Simulation summary

Formula  Symmetry  Method  Lattice parameter a [Å]  c [Å]  lab value
graphite (C)  P6_3/mmc, hexagonal  r2SCAN+rVV10  2.455  6.674  a = 2.464, c = 6.736 Å (graphite 2H)
In2Ga2P3Sb  P3m1  r2SCAN meta-GGA  4.108  13.73  -